Simulation summary

Q: What does DFT-PBEsol give for Cs4Au7Sn2 [R-3m] (r2SCAN structure)?
A: The mean Fermi velocity vF is 5.50 ×10⁵ m/s.

Task: estimate the r²SCAN-D4//ωB97X-D3(BJ) result for the gas-phase dissociative ionization e⁻ + SnMe3(OCH2CF3) → SnMe3 + OCH2CF3⁺ (rearranged) + 2 e⁻ (remark: not checked against measurements).
Answer: thermodynamic threshold energy at 0 K 11.47 eV

Q: What does DFT-r2SCAN give for a freestanding (111) thin film (t = 3 nm) of Mo [Im-3m, cubic] (33 monolayers, 300 K, transport along [10-1], projected onto atomic spheres)?
A: The relative contribution of atomic layer 13 from the top to the ballistic conductance is 3.1 %, the relative contribution of atomic layer 14 from the top to the ballistic conductance is 3.4 %, the relative contribution of atomic layer 15 from the top to the ballistic conductance is 3.0 %, the relative contribution of atomic layer 16 from the top to the ballistic conductance is 3.6 % and the relative contribution of atomic layer 17 from the top to the ballistic conductance is 3.2 %.

Q: What does ωB97M-V//ωB97X-D3(BJ) give for the gas-phase dissociative ionization e⁻ + SiH2(vinyl) → SiH(vinyl)⁺ + H + 2 e⁻ (remark: not checked against measurements)?
A: The thermodynamic threshold energy at 0 K is 10.94 eV.

Task: estimate the r²SCAN+rVV10//rev-vdW-DF2 result for the reaction TiCl* → Ti* + Cl* on Si-terminated TiSi(210) (axes b < c < a) (remark: the same calculation in rev-vdW-DF2 missed its lab check; the saddle has no imaginary mode on a rigid slab; the top lies below the separated reactants or products).
Answer: reaction barrier measured from the adsorbed reactant 1.01 eV

Q: What does rev-vdW-DF2 give for dissociation of adsorbed CH3CC into CH2CC* and H* on Al-terminated Al3Ta(110) (remark: this method missed its lab check)?
A: The reaction barrier measured from the adsorbed reactant is 1.35 eV.

Q: What does DD-r²SCAN give for a vacancy of C in C [Fd-3m] (net spin 2 μB at charge 0 and 3 μB at charge -1, in a metastable form at charge 0) (remark: such values missed their lab check)?
A: The Franck–Condon relaxation energy in charge state 0 after a vertical transition from charge state -1 is 0.12 eV, the Huang–Rhys factor for lattice relaxation after the charge-state change -1 → 0, evaluated in charge state 0 is 1.4, the effective vibrational quantum ħΩ at charge 0 along the generalized coordinate Q between charge states 0 and -1 is 81 meV, the Franck–Condon relaxation energy in charge state -1 after a vertical transition from charge state 0 is 0.11 eV, the Huang–Rhys factor for lattice relaxation after the charge-state change 0 → -1, evaluated in charge state -1 is 1.4 and the effective vibrational quantum ħΩ at charge -1 along the generalized coordinate Q between charge states 0 and -1 is 78 meV.

Q: What does a collision-limit estimate on ωB97M-V//PBE0-D3(BJ) give for the gas-phase reaction GaMe → Ga + Me (remark: not checked against measurements)?
A: The upper-limit estimate of log10(k∞ / s⁻¹) at T = 200 °C is -13.0, the upper-limit estimate of log10(k∞ / s⁻¹) at T = 300 °C is -7.9 and the upper-limit estimate of log10(k∞ / s⁻¹) at T = 400 °C is -4.4.

Q: What does r²SCAN+rVV10 give for the band of the O-H stretch of OH bonded to Si (4 modes per cell) on Si0.5Ge0.5(100), with OH on each dimer's Si and H on its Ge, on alternate sides of the row (supercell cross-section 1.2 nm²) (remark: not checked against measurements; this method's intensities are noisy on Si and Ge, and weak ones by twofold or more; one random arrangement of the alloy)?
A: The infrared intensity per cell for polarization perpendicular to the surface is 63 km/mol.

Task: estimate the RPBE//r²SCAN+rVV10 result for the etch step *TiBr + HBr(g) → *TiBr-Br + H (on 1 O) (HBr splitting its H-Br bond; once the site has reacted with 1 HBr) on (110)-oriented rutile TiO2 with a bare surface (1.15 nm^2 surface supercell) (remark: not checked against measurements; a barrierless path may exist; a higher saddle may lie on the way; a lower path may exist; sensitive to the slab's thickness; the saddle covers only a later part of the step).
Answer: intrinsic activation energy (relative to the adsorbed reactant) 0.21 eV, ΔETS (relative to the separated reactants) 0.46 eV and effective barrier, defined as the largest rise from any state to a later state 0.46 eV

Task: estimate the transition-state theory on r²SCAN+rVV10 result for the reaction N-H* + HfCl4 → N-HfCl3* + HCl at a full inhibitor layer of HCOOH (bound by HCOOH + NH2* → CHO2* + NH3; 4.3 per nm²) on NH2/NH-terminated amorphous Si3N4 (4.3 NH2/nm², 4.3 NH/nm²) (A = 1.16 nm², P = 10 Pa) (remark: not checked against measurements; its edge-sharing tetrahedra may be unusually reactive; one patch of a glass that a learned potential made; the slab has a lower form; with estimated vibrations).
Answer: base-10 logarithm of the per-site net rate in s⁻¹ at 150 °C, assuming no competing reactions -9.3, base-10 logarithm of the per-site net rate in s⁻¹ at 250 °C, assuming no competing reactions -5.0 and base-10 logarithm of the per-site net rate in s⁻¹ at 350 °C, assuming no competing reactions -2.3

Q: What does ωB97M-V//ωB97X-D3(BJ) give for the gas-phase dissociation SFCl⁻ → SF⁻ + Cl (remark: not checked against measurements)?
A: The dissociation energy at 0 K is 2.35 eV.

Task: estimate the PBE0-D3(BJ)//ωB97X-D3(BJ) result for the gas-phase dissociative electron attachment e⁻ + Si(iPr)Cl2 → SiCl2⁻ + iPr (remark: not checked against measurements).
Answer: thermodynamic threshold energy at 0 K 0.54 eV

Q: What does r²SCAN+rVV10 give for the reaction Si-N + H2 → Si-H + H-N of one molecule with one Si-N bond in SiBCN (amorphous, 8 at% H, model formula Si28B24N54C8H10) (at one 1.82 Å bond picked for a low transition state, with the attacked Si bonded to 4 N, and the leaving N to 1 B and 2 Si at angles of 78° and 136° to the bond, in the product) (remark: the glass is a bond-switching model; other bonds change too; the molecule splits at another bond first)?
A: The attacked-Si Bader charge is 3.02 e, the net Bader charge on the departing N is -2.10 e, the QTAIM charge of the molecule's attacking H atom is -0.67 e and the Bader effective charge of the H atom that undergoes transfer is 0.44 e.

Task: estimate the optB88-vdW//rev-vdW-DF2 result for the reaction RuO(tmm)* → RuO* + tmm* on Ru(0001) (tmm: trimethylenemethane) (remark: this method puts whole depositions too far uphill).
Answer: ΔE of reaction with adsorbates at infinite separation -0.12 eV

Task: estimate the r²SCAN on r²SCAN+rVV10 geometries result for a Si atom (bonded to 4 H, and to N of the surface) of intact adsorbed SiH4 on clean TiN(100) (adsorbed at an areal density of 0.86/nm²).
Answer: ground-state partial charge on Si from Bader analysis 2.71 e, Q_Bader of Si (final state, incl. core-hole charge) 1.81 e and increase in the adsorbate's Bader electron population with the core hole (an overestimate of the charge transfer) 0.77

Task: estimate the r²SCAN-D4//ωB97X-D3(BJ) result for the dissociation of ReCl2 into ReCl and Cl in the gas phase (remark: not checked against measurements; includes a large, rough spin-orbit shift; a ground state's spin is unsure).
Answer: 0 K bond dissociation energy 4.77 eV

Task: estimate the HSE06-D3(BJ)//r²SCAN+rVV10 result for the etch step (*O)SiF3 + HBr(g) → *OH + SiBrF3(g) (HBr breaking the last Si-O back bond; once the site has reacted with 1 HF) on (0001)-oriented α-quartz (SiO2) with 9.7 × 10¹⁴ geminal surface hydroxyls per cm² (supercell cross-section 1.44 nm²).
Answer: lowest unoccupied energy level of the slab relative to vacuum after the reaction step and removal of any gaseous product -1.64 eV

Task: estimate the DFT-r2SCAN result for fcc Rh(111) substrate with a thin melt-and-quench Rh2O3 coating (layer coverage 45 nm⁻², mean over 2 configurations, surface supercell area 100 Å²) (remark: not checked against measurements; a learned potential made the layer).
Answer: share of surface-reflected electrons that conserve k∥ 0.22 and fraction of electrons undergoing interband reflection 0.53

Task: estimate the DFT-HSE06 result for V(O)-V(O) in Si2N2O [Cmc2_1, orthorhombic] (charge -1, spin 1/2, about Cs symmetry, nucleus: N with 3 Si at 1.72 to 1.76 Å, 1.76 Å from the atom with the most spin, mean of 2 alike).
Answer: principal component of A(¹⁴N) with the smallest absolute value 13.0 MHz, nitrogen-14 hyperfine interaction tensor eigenvalue with the middle absolute value 13.2 MHz, A(¹⁴N) principal value (largest in magnitude) 15.6 MHz and core-polarization correction to the ¹⁴N Fermi-contact hyperfine coupling -0.10 MHz

Task: estimate the rev-vdW-DF2//r²SCAN+rVV10 result for N2H4/Si(111):H, with each top-layer Si bonded to a single H (non-dissociative adsorption, θ = 0.87 nm⁻²) (remark: not checked against measurements).
Answer: E_slab+ads − E_slab − E_ads,free -0.21 eV

Task: estimate the r²SCAN+rVV10 result for a vacuum-separated Hf0.5Zr0.5O2 (112) slab containing 8 cation planes and constructed from the tetragonal structure (space group P42/nmc) (indexed with a = 3.6 Å, b = 3.6 Å, c = 5.2 Å, Hf and Zr on alternating planes, each surface with 3 × (2 F in place of one O) per 37 Å²) (remark: not checked against measurements; the film left that phase as it relaxed, and what it became depends on the search).
Answer: effective coordination number in cation layer 1 from the surface, averaged over both faces 5.7, effective coordination number in cation layer 2 from the surface, averaged over both faces 6.8, effective coordination number in cation layer 3 from the surface, averaged over both faces 7.25 and effective coordination number in cation layer 4 from the surface, averaged over both faces 6.0

Task: estimate the DFT-r2SCAN result for V substituting for Si at an extrinsic stacking fault (ESF) on (111) in SiC [F-43m, cubic] (q = +1).
Answer: Q_Bader(V), site nearest the fault plane 1.72 e, dNN(V), site closest to fault plane 1.924 Å, net atomic charge of V from Bader analysis, far from the fault 1.70 e and dNN(V) far from the fault 1.92 Å

Q: What does DFT-r2SCAN give for Zn and Hf co-doped wurtzite GaN (8.33% and 8.33% of cation sites, respectively) ((0001) epitaxial film, -2% biaxial strain, alloy modeled by one Ga40Zn4Hf4N48 SQS) (remark: not checked against measurements)?
A: The vL along c at constant D is 7.51 km/s.

Q: What does DFT-HSE06 give for Zn and Ta co-doped wurtzite GaN (33.3% and 16.7% of cation sites, respectively) (0 GPa, Ga24Zn16Ta8N48 quasirandom supercell, single configuration) (remark: the same calculation in r2SCAN+rVV10 missed its lab check)?
A: The in-plane optical dielectric constant (perpendicular to c) is 5.67 and the ε∞,∥ is 5.93.

Q: What does rev-vdW-DF2//r²SCAN+rVV10 give for the reaction Hf(NMe2)4 → C8H23HfN4* + H* (by C-H scission; Hf(NMe2)4 = tetrakis(dimethylamido)hafnium) at a full inhibitor layer of iodoethane (bound by EtI → C2H5* + I*; 2.7 per nm²) on clean Cu(111) (simulation cell cross-section 1.48 nm²) (remark: not checked against measurements; the inhibitors move aside, over an unknown barrier)?
A: The saddle-point energy relative to the isolated reactants is 0.28 eV and the Ea from the adsorbed state is 0.91 eV.

Q: What does HSE06 on r²SCAN geometries give for an O atom (bonded to 1 Ga and 2 Zn; to 2 Ga and 2 Zn without the defect; 3.70 Å from the defect) at interstitial H (charge -1; as a hydroxyl; nearest metals Ga at 2.3 Å, Zn at 2.3 Å, Zn at 2.4 Å, Zn at 2.6 Å and Zn at 2.7 Å) in amorphous Ga-Zn oxide (Ga:Zn = 1:2) (remark: such values missed their lab check; a learned potential made the glass; metals trap two of the electrons, and in HSE06 such forms are almost never as stable as charge +1; includes a lasting rearrangement of the glass)?
A: The ¹⁷O quadrupole coupling C_Q (eQV_zz/h) is 3.32 MHz.

Task: estimate the r²SCAN+rVV10 result for C2H6 on Ir(111) precovered with 0.25 ML O in fcc sites, (2×2) cell (non-dissociative adsorption, θ = 0.98 nm⁻²).
Answer: adsorbate net charge from Bader analysis 0.08 e and work function change upon adsorption -0.49 eV

Q: What does PBEsol + Boltzmann transport with a constant relaxation time give for In2PtBa [Cmcm, orthorhombic] (r²SCAN meta-GGA geometry, axes labelled b, c, a from longest to shortest) (remark: the same calculation in r2SCAN missed its lab check on Hall coefficients for a constant mean free path; the mean Hall coefficient's sign depends on the scattering that is assumed)?
A: The weak-field ordinary Hall coefficient at 295 K with the magnetic field along the a axis is -2.28 ×10⁻¹⁰ m³/C, the weak-field ordinary Hall coefficient at 295 K with the magnetic field along the b axis is 5.49 ×10⁻¹⁰ m³/C, the low-field ordinary Hall coeff. (295 K, B ∥ c, n-type negative) is 0.698 ×10⁻¹⁰ m³/C and the low-field ordinary Hall constant at 295 K, averaged over field directions (positive if hole-like) is 1.30 ×10⁻¹⁰ m³/C.

Q: What does r²SCAN-D4//ωB97X-D3(BJ) give for the gas-phase dissociation GeMe(vinyl) → Ge(vinyl) + CH3 (remark: not checked against measurements)?
A: The 0 K bond dissociation energy is 2.55 eV.

Q: What does r²SCAN+rVV10 give for planar-constrained hexagonal h-AlN with 33.3% of the cations replaced by Ca and 16.7% by Ta (0 GPa, Al24Ca16Ta8N48 quasirandom supercell, single configuration)?
A: The mean Bader charge on Al atoms is 2.48 e, the mean Bader charge on Ta atoms is 2.51 e, the mean Bader charge on Ca atoms is 1.42 e and the mean Bader charge on N atoms is -2.13 e.

Q: What does r²SCAN+rVV10 give for (2,4-dimethylpentadienyl)(ethylcyclopentadienyl)ruthenium adsorbed on AlN(0001) surface terminated by NH2 on three quarters of the top Al and by NH3 on the remaining quarter (simulation cell cross-section 1.00 nm²) (remark: crowded by its periodic images; the polar slab has an unscreened field)?
A: The minimum H(molecule)–N(surface) distance is 2.44 Å and the net Bader charge on the adsorbed molecule is -0.01 e.